{"compound": "quartz (SiO2)", "space_group": "P3_221, no. 154", "system": "Fe at an interstitial site, total magnetic moment 3 μB for q = +1 and 4 μB for q = 0, metastable configuration at q = +1", "method": "HISS", "remark": "one vibration describes it poorly; from an extrapolated curve; such values missed their lab check", "Huang–Rhys factor in charge state 0, starting from the geometry of charge state +1": 100}